| compound | symmetry | case | method | K_0 [GPa] |
|---|---|---|---|---|
| ZnB2Se4 | Pban | - | r2SCAN+rVV10 | 20 |
| cubic Laves phase Co2Lu | - | no spin | DFT (r2SCAN) | 163 |
| MnCaSiS4 | Cmcm | - | DFT (r2SCAN) | 57 |
| iron(III) tantalate (FeTaO4) | P21/c | - | r2SCAN+U | 219 |
| Al4TiC4 | P-3m1 | - | DFT (r2SCAN) | 188 |
| Mg13Dy3 | Pm-3m | - | DFT (PBEsol) | 42 |
| Bi2SnCs5P | Pnma | - | r2SCAN+rVV10 | 14 |
| TiTaNb2 | Fm-3m | - | DFT (r2SCAN) | 155 |